DFT results

crystal, case, functional, remark, result
"IrSi(011) surface reaction SiClOC(CH3)(CHC(CH3)(O)) → SiOC(CH3)(CHC(CH3)(O)) + Cl (all species adsorbed, Si termination, axes b < a < c)", -, RPBE//rev-vdW-DF2, not checked against measurements, ΔEr (each adsorbed species calculated separately) 0.23 eV
reaction CH2NH* → CH2N* + H* on Si-terminated ZrSi2(021) (axes c < a < b), -, harmonic transition-state theory on rev-vdW-DF2, this method missed its lab check on barriers, log10 of the rate constant of the forward reaction in s⁻¹ at 200 °C 3.4; log10 of the rate constant of the forward reaction in s⁻¹ at 300 °C 5.2; log10 of the rate constant of the forward reaction in s⁻¹ at 400 °C 6.4; log10 of the reverse reaction rate per site in s⁻¹ at unit coverages and 300 °C 0.2; log10 of the reactive sticking coefficient at 300 °C 0.0
clean (110) surface of RuAl, "C atom (in C4H12N2Si; bonded to 3 H and N; one of 4 alike) of reacted SiH2(NMe2)2 (split into C4H12N2Si (on Al and Ru) and 2 × H (on Ru)), adsorption density 1.00 nm⁻²", RPBE ΔSCF on r2SCAN+rVV10 geometries, "not checked against measurements; other products may be lower; the hole is probably overscreened in this small cell; a charge-transfer final state, so the main line may lie higher", "core-level C 1s binding-energy shift (relative to C bonded to 3 H and N in gaseous SiH2(NMe2)2, after adding the adsorbate-free surface's work function) -0.79 eV"
clean (100) surface of TiN, "surface N atom (bonded to 5 Ti, and to Ga of the adsorbate; level with the adsorbate-free surface's top heavy atom) beside intact adsorbed GaMe3, adsorption density 0.86 nm⁻²", r2SCAN on r2SCAN+rVV10 geometries, -, "ground-state QTAIM charge of N -1.80 e; final-state Bader charge of N, including the core-hole charge -1.50 e"
gas-phase formation of Mo(CH3O)F5 and HF from MoF6 and CH3OH by protonolysis, -, ωB97X-D3(BJ), -, entropy of the singlet transition state relative to the separated reactants at 298 K and 1 bar -164.1 J/(mol K); zero-point vibrational energy contribution to the enthalpy of activation from separated reactants along the singlet path 0.6 kJ mol⁻¹
CHC(CF2)O/Cu(111), -, optB88-vdW//rev-vdW-DF2, the same calculation in rev-vdW-DF2 missed its lab check, "formation energy ΔEf with respect to gaseous CH4, H2O, HF and H2 6.45 eV"
alpha-quartz SiO2, "O–S defect pair (O(i)–S(O)), charge state 0, C1 symmetry", RPBE at r2SCAN's lattice, -, O-Si bond distance at the defect site 1.645 angstrom
pristine monoclinic HfO2(-111), "top Hf atom (originally bonded to 6 O) carrying 2 Me2amd (the surface has 2 H on its O atoms; Me2amd = N,N'-dimethylacetamidinate), 1.31 nm² surface cell", r2SCAN+rVV10, a state may be metastable, "Bader net atomic charge (NAC) of Hf 2.64 e; summed ligand Bader charge -1.26 e; displacement of the Hf atom away from the surface 1.44 angstrom; shortest bond length between the Hf atom and the surface 1.97 angstrom; remaining surface coordination of the Hf atom, ligands excluded 3"
aqueous-phase scission of the germanium–oxygen bond in GeCl3-OGeH3 (a molecular model for GeO2) by H2O2 (whose oxygen–oxygen bond stays intact), "with 3 extra explicit water molecules and 1 M etchant, via an associative route", r2SCAN-D4/SMD//B3LYP-D4, this method missed its lab check; the change with temperature is unreliable, lg(k/s⁻¹) per bond from Eyring theory at 80 °C and c(etchant) = 1 mol/L 4.4
third transition state for Si–N bond cleavage by aqueous HF2⁻ in the silicon nitride cluster model Si(NH2)2(OH)-N(SiH3)2, "3 further explicit waters, etchant at 1 mol/L, associative path; at this point: H transfer", ωB97M-V/SMD//B3LYP-D4, -, Wiberg bond index (WBI) for the Si-N bond to the departing group 0.55; IAO net charge q(Si) of the central atom 1.76 e; IAO atomic charge on the departing N atom -1.23 e
bare InP(110), "reaction Al(CH3)3(g) → Al(CH3)2* + CH3* (dissociative adsorption; Al(CH3)2 goes to the P atom and CH3 to the In atom) at two bonded surface atoms (bare In and bare P), 1.47 nm² supercell", r2SCAN+rVV10, "its k-points omit Γ, so the gap may be too wide", slab HOMO energy vs. vacuum before reaction -5.61 eV; slab LUMO energy relative to vacuum before the reaction step -3.66 eV
"t-HfO2 (112) slab in vacuum (P42/nmc, 8 cation layers)", "clean surfaces, biaxial strain ε = +3%, indices of the 3.6 × 3.6 × 5.2 Å bulk cell", PBEsol on r2SCAN+rVV10 geometries, "not checked against measurements; the film left that phase as it relaxed, and what it became depends on the search", "(E_slab − N·E_bulk)/(2A), with E_bulk at the same strain as the slab 1.391 J/m2; energy difference ΔE relative to the undeformed monoclinic (P21/c) bulk crystal 597.3 meV per cation; abs. face-to-face vacuum-level offset 0.00 eV"
SiH2F2 adsorbed on Ru/Si-terminated CsCl-type RuSi(110), -, r2SCAN+rVV10//rev-vdW-DF2, "the same calculation in rev-vdW-DF2 missed its lab check; some starts fell apart, so it may be short-lived", "chemisorption or physisorption energy (negative if bound) -1.88 eV; ΔE_form with HF, SiH4 and H2 gases as the energy reference -4.49 eV"
non-crystalline In–Ga–Zn oxide with [In]:[Ga]:[Zn] = 1:2:1, "O atom (neighbours Ga at 1.91 Å (which has 4 O), Ga at 1.95 Å (4 O), In at 2.23 Å (5 O), In at 2.30 Å (4 O); 2.88 Å from the defect) at an O vacancy (charge +1; the missing O was bonded to 3 In and 1 Ga; nearest metals In at 2.4 Å, In at 2.4 Å, In at 2.6 Å, Ga at 2.9 Å and Zn at 3.1 Å)", r2SCAN, not checked against measurements; a learned potential made the glass; it may ionize in a larger cell; this form is never the stable one in HSE06, isotropic ¹⁷O hyperfine constant a_iso -131 MHz; principal ¹⁷O hyperfine coupling constant of smallest magnitude -118 MHz; ¹⁷O HFC tensor principal value of intermediate magnitude -119 MHz; ¹⁷O hyperfine principal value (largest in magnitude) -156 MHz
amorphous InGaZnO4 quenched at 270 K/ps, "O atom (bonded to 1 In, 1 Ga and 1 Zn at 1.80 to 2.15 Å), pristine, quenched model 3", LAK on r2SCAN geometries, such values missed their lab check; a learned potential made the glass, ¹⁷O C_Q 5.23 MHz
reaction Mo((CH3)3CN)2Cl2* + Zn(C2H5)2* → Mo((CH3)3CN)2Cl* + Zn(C2H5)2Cl* on Mo(110), -, r2SCAN+rVV10//rev-vdW-DF2, "the same calculation in rev-vdW-DF2 missed its lab check; close to its periodic image, so may depend on the cell's size; the barrier may be far too high, as the path may not begin at the reactant's lowest pose; only an estimate, as no saddle converged; a reactant or product has no intact minimum", activation barrier with respect to the separately adsorbed reactants 1.07 eV